Calculated properties

At the PBE level, a neutral cesium vacancy (V_Cs) in CsKTeCl6 in F-43m (supercell of 36 atoms) shows an average outward movement of the atoms coordinating the defect site of 0.013 Å and a largest host-atom relaxation distance of 0.045 Å.

At the r2SCAN level, a neutral N vacancy (next to 3 Ti and 3 W) in TiTaWN3 in P3m1 (24-atom cell) shows an average outward movement of the atoms coordinating the defect site of 0.018 Å and a largest host-atom relaxation distance of 0.045 Å.

At the PBE level, a neutral carbon vacancy (V_C) (site 4 of 4) in CaMgC4 in Cm (supercell of 24 atoms) shows an average outward movement of the atoms coordinating the defect site of -0.808 Å and a largest host-atom relaxation distance of 0.815 Å.

According to PBEsol, a neutral Cd vacancy in CdIn2O4 in Imma (28-atom cell) has an average outward movement of the atoms coordinating the defect site of 0.103 Å and a largest host-atom relaxation distance of 0.147 Å.

According to PBEsol, a neutral Mg vacancy in Mg3Pt2Al in Fd-3m (24-atom cell) has an average outward movement of the atoms coordinating the defect site of -0.029 Å and a largest host-atom relaxation distance of 0.087 Å.

According to PBEsol, a neutral tin antisite on the magnesium site (Sn_Mg) in MgZnSn2O6 in R3 (supercell of 40 atoms) has an average outward movement of the atoms coordinating the defect site of 0.104 Å and a largest host-atom relaxation distance of 0.213 Å.

According to PBE, a neutral nitrogen vacancy (V_N) (site 1 of 4) in Hf4TiCN4 in Cm (supercell of 30 atoms) has an average outward movement of the atoms coordinating the defect site of 0.088 Å and a largest host-atom relaxation distance of 0.146 Å.

At the PBEsol level, a neutral titanium antisite on the silicon site (Ti_Si) in titanium orthosilicate in Cmmm (supercell of 24 atoms) shows an average outward movement of the atoms coordinating the defect site of 0.116 Å and a largest host-atom relaxation distance of 0.149 Å.

According to PBE, a neutral selenium vacancy (V_Se) in spinel Sc2MnSe4 (supercell of 28 atoms) has an average outward movement of the atoms coordinating the defect site of 0.781 Å and a largest host-atom relaxation distance of 2.006 Å.

At the r2SCAN level, a neutral copper antisite on the antimony site (Cu_Sb) in Mg6CuSb in Amm2 (supercell of 32 atoms) shows an average outward movement of the atoms coordinating the defect site of -0.194 Å and a largest host-atom relaxation distance of 0.404 Å.

According to PBE, a neutral oxygen vacancy (V_O) (site 2 of 2) in Y4AsO4Cl in P2/m (supercell of 30 atoms) has an average outward movement of the atoms coordinating the defect site of 0.053 Å and a largest host-atom relaxation distance of 0.077 Å.

At the PBE level, a neutral hafnium vacancy (V_Hf) (site 1 of 2) in GeHf5N8 in I-4 (supercell of 28 atoms) shows an average outward movement of the atoms coordinating the defect site of 0.429 Å and a largest host-atom relaxation distance of 0.845 Å.

According to PBE, a neutral gallium antisite on the scandium site (Ga_Sc) (site 2 of 4) in GaSc2N3 in P3m1 (supercell of 36 atoms) has an average outward movement of the atoms coordinating the defect site of -0.096 Å and a largest host-atom relaxation distance of 0.099 Å.

At the PBE level, a neutral Ga vacancy in FeGa2Se4 in P-42m (28-atom cell) shows an average outward movement of the atoms coordinating the defect site of -0.114 Å and a largest host-atom relaxation distance of 0.197 Å.

According to r2SCAN, a neutral C vacancy in CaC2 in I4/mmm (48-atom cell) has an average outward movement of the atoms coordinating the defect site of -0.364 Å and a largest host-atom relaxation distance of 0.364 Å.

According to PBEsol, a neutral oxygen vacancy (V_O) in lithium oxide in Fm-3m (supercell of 24 atoms) has an average outward movement of the atoms coordinating the defect site of 0.067 Å and a largest host-atom relaxation distance of 0.067 Å.

According to PBE+D3(BJ), a neutral tellurium antisite on the selenium site (Te_Se) (next to 3 Mo) in WMoSe2Te2 in P3m1 (supercell of 24 atoms) has an average outward movement of the atoms coordinating the defect site of 0.052 Å and a largest host-atom relaxation distance of 0.053 Å.

According to PBEsol, a neutral oxygen vacancy (V_O) (next to 1 Mg and 3 Zn) in MgZnO2 in P3m1 (supercell of 36 atoms) has an average outward movement of the atoms coordinating the defect site of -0.131 Å and a largest host-atom relaxation distance of 0.230 Å.

At the PBEsol level, a neutral zinc vacancy (V_Zn) in CdZnTe2 in P-4m2 (supercell of 32 atoms) shows an average outward movement of the atoms coordinating the defect site of -0.190 Å and a largest host-atom relaxation distance of 0.198 Å.

According to PBE, a neutral sulfur vacancy (V_S) (site 1 of 3) in Zn2SSe in P3m1 (supercell of 36 atoms) has an average outward movement of the atoms coordinating the defect site of -0.045 Å and a largest host-atom relaxation distance of 0.768 Å.

According to PBEsol, a neutral bismuth antisite on the gallium site (Bi_Ga) in GaAlBi2 in P3m1 (supercell of 36 atoms) has an average outward movement of the atoms coordinating the defect site of 0.307 Å and a largest host-atom relaxation distance of 0.318 Å.

At the r2SCAN level, a neutral selenium vacancy (V_Se) in Cd4SSeTe2 in R3m (supercell of 32 atoms) shows an average outward movement of the atoms coordinating the defect site of -0.242 Å and a largest host-atom relaxation distance of 0.953 Å.

At the PBE level, a neutral germanium vacancy (V_Ge) (site 6 of 6) in Ge3Si in P-1 (supercell of 32 atoms) shows an average outward movement of the atoms coordinating the defect site of -0.177 Å and a largest host-atom relaxation distance of 0.409 Å.

At the PBEsol level, a neutral titanium antisite on the aluminum site (Ti_Al) in TiRuIrAl in P4mm (supercell of 32 atoms) shows an average outward movement of the atoms coordinating the defect site of 0.007 Å and a largest host-atom relaxation distance of 0.058 Å.